Calculated properties

compound  space group  theory  result
GeI₆Mn₂  P3̄1m  r2SCAN+U+rVV10  nearest neighbours (Mn–I) 2.92 Å; nearest neighbours (Ge–I) 2.99 Å
Cl₉Cs₃Zr₂  P6₃/mmc  r2SCAN+rVV10  nearest neighbours (Zr–Cl) 2.48 Å; nearest neighbours (Cs–Cl) 3.56 Å
MgCrP2O7  P-1  r2SCAN+U  nearest neighbours (P–O) 1.50 Å; nearest neighbours (Cr–O) 1.98 Å; nearest neighbours (Mg–O) 1.99 Å
FeO₆TeZn₂  P1  r2SCAN+U  nearest neighbours (Te–O) 1.92 Å; nearest neighbours (Zn–O) 1.97 Å; nearest neighbours (Fe–O) 2.02 Å
AlHf₂Sn₃  Amm2  r²SCAN  nearest neighbours (Al–Sn) 2.88 Å; nearest neighbours (Hf–Sn) 2.92 Å
RhSmSn  P6̄2m  r²SCAN  nearest neighbours (Rh–Sn) 2.76 Å; nearest neighbours (Sm–Rh) 3.02 Å
Ag2VCl6  P21/c  r2SCAN+U+rVV10  nearest neighbours (V–Cl) 2.30 Å; nearest neighbours (Ag–Cl) 2.65 Å
CaRbS₄V  P2₁/m  r2SCAN+rVV10  nearest neighbours (V–S) 2.12 Å; nearest neighbours (Ca–S) 2.84 Å; nearest neighbours (Rb–S) 3.29 Å
BaBrN₃  P2₁/m  r²SCAN  nearest neighbours (N–N) 1.17 Å; nearest neighbours (Ba–N) 2.95 Å; nearest neighbours (Ba–Br) 3.24 Å
Cl₅NpRb  C2/c  r2SCAN+rVV10  nearest neighbours (Np–Cl) 2.54 Å; nearest neighbours (Rb–Cl) 3.25 Å
NaTlNpBr6  P-31c  r2SCAN+U  nearest neighbours (Np–Br) 2.78 Å; nearest neighbours (Na–Br) 2.96 Å; nearest neighbours (Tl–Br) 3.31 Å
PdSi₆₄  R3̄m  r²SCAN  nearest neighbours (Si–Si) 2.32 Å; nearest neighbours (Pd–Si) 2.40 Å
As₂Co₂EuO₈  R3̄  r2SCAN+U  nearest neighbours (As–O) 1.66 Å; nearest neighbours (Co–O) 2.07 Å; nearest neighbours (Eu–O) 2.89 Å
NpO₆Rb₂Tl₃  C2/m  r²SCAN  nearest neighbours (Np–O) 1.96 Å; nearest neighbours (Tl–O) 2.47 Å; nearest neighbours (Rb–O) 2.80 Å
Ag₅La₆  Immm  r²SCAN  nearest neighbours (La–Ag) 3.22 Å
Ca₂Ga₂Sr₃  C2/m  r²SCAN  nearest neighbours (Ca–Ga) 3.07 Å; nearest neighbours (Sr–Ga) 3.33 Å
ErP5O14  C2/c  r²SCAN  nearest neighbours (P–O) 1.46 Å; nearest neighbours (Er–O) 2.25 Å
NiNpO₆Tb  P3̄1c  r2SCAN+U  nearest neighbours (Np–O) 2.01 Å; nearest neighbours (Ni–O) 2.06 Å; nearest neighbours (Tb–O) 2.30 Å
F₉K₃Sn  C2/c  r²SCAN  nearest neighbours (F–F) 1.71 Å; nearest neighbours (Sn–F) 1.96 Å; nearest neighbours (K–F) 2.60 Å
RbMgCl₃·6H₂O  C2/c  r²SCAN  nearest neighbours (O–H) 0.97 Å; nearest neighbours (Mg–O) 2.05 Å; nearest neighbours (H–Cl) 2.17 Å; nearest neighbours (Rb–Cl) 3.31 Å
Ca₄Zn₃  R3̄m  r²SCAN  nearest neighbours (Ca–Zn) 3.08 Å
Cu₂GaNdO₇Sr₂  Ima2  r2SCAN+U  nearest neighbours (Ga–O) 1.83 Å; nearest neighbours (Cu–O) 1.95 Å; nearest neighbours (Nd–O) 2.45 Å; nearest neighbours (Sr–O) 2.47 Å
Cl₄Cs₆Po  Cmcm  r2SCAN+rVV10  nearest neighbours (Cs–Cl) 3.38 Å; nearest neighbours (Cs–Po) 3.78 Å
C₁₄H₂₀CoN₈O₈  P1̄  r2SCAN+rVV10  nearest neighbours (O–H) 0.97 Å; nearest neighbours (C–H) 1.08 Å; nearest neighbours (N–N) 1.17 Å; nearest neighbours (C–O) 1.25 Å; nearest neighbours (C–N) 1.34 Å; nearest neighbours (C–C) 1.37 Å